First-principles data

According to r2SCAN on HSE06 geometries, the aluminum-iron pair (Al(Si)–Fe(i)) in diamond cubic silicon (charge 0, spin 3/2, about Cs symmetry, nucleus: Si with 4 Si at 2.32 to 2.39 Å and 1 Fe at 2.50 Å, 2.5 Å from the atom with the most spin) has an atomic spin population (Voronoi partitioning) of 0.016 electrons.

According to HSE06 on r2SCAN+rVV10 geometries, wurtzite Al0.75Sc0.25N with Y on 16.7% of the cation sites ((0001) film at -2% biaxial strain, one quasi-random Al28Sc12Y8N48 cell, uniform polarization reversal through the layered hexagonal structure) has a computed band-gap energy (at the transition state) of 2.37 eV.

According to HSE06 on r2SCAN geometries, a Ga atom (neighbours O at 1.79, 1.87 and 1.87 Å; nearest metal Zn at 2.76 Å; 1.72 Å from the defect) with the most spin in its sphere at an O vacancy (charge +1; the missing O was bonded to 2 Ga and 1 Zn; nearest metals Ga at 1.7 Å, Zn at 1.9 Å, In at 2.8 Å, Ga at 2.8 Å and In at 3.4 Å) in non-crystalline InGaZnO4 (remark: not checked against measurements; a learned potential made the glass; this method's Ga and In couplings were 30 to 70% too small in two measured radicals; the isotropic part lacks core polarization; this form is never the stable one in HSE06) has a ⁶⁹Ga isotropic hyperfine coupling constant of 1516 MHz, a smallest-magnitude ⁶⁹Ga A-tensor principal value of 1439 MHz, a principal ⁶⁹Ga hyperfine coupling constant of intermediate magnitude of 1440 MHz and a ⁶⁹Ga hyperfine tensor eigenvalue of greatest magnitude of 1668 MHz.

At the rev-vdW-DF2//r2SCAN+rVV10 level, the reaction Ru(PhEt)(Et-chd) → Ru(PhEt)* + Et-chd (Ru(PhEt)(Et-chd) = (1-ethyl-1,4-cyclohexadiene)(ethylbenzene)ruthenium) on AlN(0001) surface terminated by NH2 on three quarters of the top Al and by NH3 on the remaining quarter (1.00 nm² periodic slab model) (remark: r2SCAN+rVV10 missed its lab check on barriers; a lower path may exist; from a constrained structure, not a true saddle; the polar slab has an unscreened field) shows a transition-state energy relative to the separated reactants of 1.36 eV.

According to ωB97M-V//ωB97X-D3(BJ), gaseous GaMe(OMe) (name: methoxo(methyl)gallium) has an E(cation//cation) − E(cation//neutral) of -1.11 eV and an E(anion, optimized) − E(anion, neutral geometry) of -0.38 eV.

At the r2SCAN+rVV10 level, a free-standing (110) slab of polar orthorhombic (Pca21) ZrO2 with 8 cation layers (polar direction c, strained -3% along both in-plane directions, no surface passivation) (remark: not checked against measurements; it may have no barrier to the lower form; only metastable) shows a cation layer 7–8 spacing (numbering from the higher-E_vac side) of 1.443 Å.

At the transition-state theory on optB88-vdW//r2SCAN+rVV10 level, bis(acetylacetonato)dicarbonylruthenium adsorbed on a full inhibitor layer of bis(dimethylamino)dimethylsilane (bound by SiMe2(NMe2)2 + H* → SiC4H12N* + C2H7N; 0.7 per nm²) on methylated amorphous SiO2 (a model of SiOCH), with 2.8 Si-CH3 and 1.4 OH per nm² (1.45 nm² cell, gas at 10 Pa) (remark: not checked against measurements; one patch of a glass that a learned potential made; the slab may have a lower form; with estimated vibrations) shows a common logarithm of the fraction of sites occupied by the intact molecule at equilibrium at 250 °C, disregarding reactions of -5.1.

According to r²SCAN, a Zn atom (bonded to 4 O; 2.61 Å from the defect) at an O vacancy holding one H (charge -1; as H on metal; the missing O was bonded to 1 Ga and 2 Zn; nearest metals Ga at 1.5 Å, Zn at 1.7 Å, Zn at 1.8 Å, Zn at 2.7 Å and Ga at 3.3 Å) in amorphous In-Ga-Zn oxide (In:Ga:Zn = 1:3:6) (remark: not checked against measurements; a learned potential made the glass; metals trap two of the electrons, and in HSE06 such forms are almost never as stable as charge +1; without the cell's charged background, about 0.2 eV higher per unit of positive charge; with the core hole its sign may differ) has a Zn 1s XPS binding energy shift (initial-state approximation) referenced to the mean of all Zn sites in the defect-free film of -0.15 eV and an initial-state zinc 1s core-electron binding energy minus that of the same atom without the defect of -0.29 eV.

According to HSE06 on r2SCAN geometries, an In atom (bonded to 6 O; 3.90 Å from the defect) at interstitial H (charge -1; as H on metal; nearest metals In at 1.7 Å, In at 2.1 Å, In at 3.1 Å, Ga at 3.2 Å and Ga at 3.4 Å) in amorphous In-Ga-Zn oxide (In:Ga:Zn = 4:1:1) (remark: such values missed their lab check, which had only other elements; a learned potential made the glass; usually not the lowest form at this charge; the sign means little, as η is near 1) has a ¹¹⁵In quadrupole coupling C_Q (eQV_zz/h) of 201 MHz.

At the GGA-PBEsol level, polar orthorhombic (Pca21) ZrO2 with Lu on 6.25% of the cation sites and compensating vacancies on 1.56% of the O sites ((001) film at -2% biaxial strain, one quasi-random Zr30Lu2O63 cell) (remark: not checked against measurements) shows a one third of the trace of the static dielectric tensor at fixed strain of 24.7, a κ along the surface normal of the film (static, fixed strain) of 27.8, a direction-averaged optical permittivity of 5.44, a static dielectric constant along the long a axis at fixed strain of 20.8, a static relative permittivity ε_r along the b axis at constant strain of 25.4 and a static k value along the polar c axis at fixed strain of 27.8.

According to PBEsol on HSE06 geometries, a silicon-for-hafnium substitution in HfO2 (hafnium oxide) (space group Pca2_1) (charge +1, spin 1/2, about C1 symmetry, nucleus: O with 1 Si at 1.87 Å and 2 Hf at 2.10 to 2.23 Å, 2.23 Å from the atom with the most spin) (remark: the electron may be partly the host's own) has an a_iso(¹⁷O) of -35.6 MHz, a ¹⁷O dipolar hyperfine coupling T (A∥ = a_iso + 2T) of -45.4 MHz, a ¹⁷O quadrupolar coupling constant C_Q of -3.36 MHz and an atomic spin population (Voronoi partitioning) of 0.285 electrons.

At the r2SCAN with semicore states level, an O atom (bonded to 1 Ga and 2 Zn at 1.80 to 1.94 Å) in amorphous In-Ga-Zn oxide (In:Ga:Zn = 2:1:2) (defect-free, quenched sample 4) (remark: such values missed their lab check; a learned potential made the glass; the sign means little, as η is near 1) shows a C_Q (e²qQ/h) of ¹⁷O of 4.88 MHz.

According to optB88-vdW//r2SCAN+rVV10, RuO4 adsorbed on a full inhibitor layer of ethanol (bound by EtOH → C2H5O* + ½ H2; 6.7 per nm²) on pristine TiN(100) (1.78 nm² periodic slab model) (remark: not checked against measurements; its electronic state is in doubt; the adsorbed precursor is ionized, so this holds only at about one per cell) has an adsorption energy of the intact molecule, negative when bound of -1.10 eV.

At the harmonic transition-state theory on rev-vdW-DF2 level, *CHCHCO → *CCHCO + *H over Co(0001) (remark: this method missed its lab check on barriers) shows a lg(k_fwd/s⁻¹) at 200 °C of 8.6, a lg(k_fwd/s⁻¹) at 300 °C of 9.4, a lg(k_fwd/s⁻¹) at 400 °C of 10.0 and a log10(k_rev/s⁻¹) at 300 °C, per site at unit coverages of 9.0.

At the r2SCAN+rVV10 level, a suspended 4-cation-layer-thick TiO2 membrane cut parallel to the (101) plane of anatase (I41/amd) ((2×1) surface cell of 39 Å², 2 HCl adsorbed per side) (remark: not checked against measurements; sensitive to the arrangement of H; the k-mesh can miss a band edge) shows an ionisation potential averaged over the two faces of 8.14 eV, an electron affinity referenced to the mean vacuum level of the two surfaces of 5.66 eV and a computed band-gap energy (counting any surface states) of 2.48 eV.

According to ωB97M-V/SMD//B3LYP-D4 with no outer waters, the aqueous conversion of [Hf(OH)2(H2O)6]²⁺ (dodecahedral, singlet) to [Hf(OH)2(H2O)4]²⁺ (octahedral, singlet) (balanced by liquid water) (remark: not checked against measurements) has a Gibbs energy change under standard-state conditions at 25 °C of -8.2 kJ/mol.